Q: What does transition-state theory on HSE06-D3(BJ)//r2SCAN+rVV10 give for Mo(C6H6)2 adsorbed on amorphous TiO2 with 4.1 OH per nm² (1.46 nm² cell) (remark: not checked against measurements; a structure isn't fully relaxed; an electron probably moves on adsorption; one patch of a glass that a learned potential made; the adsorbed molecule is an ion)?
A: The E_a(molecular desorption, 250 °C) in the Arrhenius rate law is 1.13 eV, the log10(k_des/s⁻¹) for molecular desorption at 150 °C is 3.0, the log10(k_des/s⁻¹) for molecular desorption at 250 °C is 5.6, the log10(k_des/s⁻¹) for molecular desorption at 350 °C is 7.4 and the log10(k_des/s⁻¹) for molecular desorption at 450 °C is 8.6.

Q: What does transition-state theory on HSE06-D3(BJ)//r2SCAN+rVV10 give for diethylzinc adsorbed on a full inhibitor layer of aniline (bound by aniline + OH* → C6H6N* + H2O; 4.2 per nm²), less one molecule per cell, on non-crystalline HfO2 with 6.7 surface OH groups per square nanometer (simulation cell cross-section 1.19 nm²) (remark: not checked against measurements; one patch of a glass that a learned potential made; with estimated vibrations)?
A: The E_a(molecular desorption, 250 °C) in the Arrhenius rate law is 0.69 eV, the log10(k_des/s⁻¹) for molecular desorption at 150 °C is 8.8, the log10(k_des/s⁻¹) for molecular desorption at 250 °C is 10.4 and the log10(k_des/s⁻¹) for molecular desorption at 350 °C is 11.4.